Crystal & Case & Theory & Remark & Result \\
\hline
unsupported (111) nanosheet comprising 6 cationic layers of orthorhombic Pca21-HfO2 & polar axis c, 1×2 cell, with 2 × (OH⁻ added on the positive face and H⁺ added on the negative face), doped with 2 La for Hf and 1 O vacancy per 90 Å² cell, dopants in the outermost cation layer at the polarization's positive face & r2SCAN+rVV10 & not checked against measurements & La dissolution energy from hexagonal-phase La2O3, with monoclinic HfO2 as by-product -1.570 eV per La \\
unsupported (111) nanosheet comprising 6 cationic layers of orthorhombic Pca21-Hf0.5Zr0.5O2 & polar axis c, Hf and Zr in alternate planes, with 1 × (OH⁻ added on the positive face and H⁺ added on the negative face), doped with 2 La for Hf and 1 O vacancy per 45 Å² cell, dopants in the middle layers & r2SCAN+rVV10 & not checked against measurements; the doped film is only metastable & La dissolution energy from hexagonal-phase La2O3, with monoclinic HfO2 as by-product 0.360 eV per La \\
a free-standing (101) film of 6 cation layers cut from tetragonal (P42/nmc) ZrO2 & indexed on a 3.6 × 3.6 × 5.2 Å cell, with 2 H2O taken up on each face, doped with 1 La for Zr and 1 interstitial H per 45 Å² cell, dopants in the outermost cation layer & PBEsol on r2SCAN+rVV10 geometries & not checked against measurements; includes a lasting rearrangement of the host & energy to dissolve hexagonal La2O3 along with H2O in the host and precipitate monoclinic ZrO2 -1.691 eV per La \\